DFT results

[r²SCAN+rVV10 with HSE06 band edges] Zn(0001)/GaP(111)B interface (remark: this method failed a lab check: a barrier's change between two metals on one substrate): electron injection barrier = 1.74 eV, hole injection barrier = 0.469 eV
[r²SCAN with HSE06 band edges] Zr deposited on SiGe(001): electron injection barrier = 0.309 eV, hole injection barrier = 0.725 eV
[r²SCAN+rVV10] vertical MgPSe₃/BiTeCl heterostructure of monolayers: binding energy per unit area = 10.0 meV/Å², interfacial distance = 3.42 Å
[r²SCAN+rVV10 with HSE06 band edges] Pm-3m LaZn(100) on Pnma SrSnO3(101), fit 2 (remark: this method failed a lab check: a barrier's change between two metals on one substrate): electron injection barrier = 0.0419 eV, hole injection barrier = 3.53 eV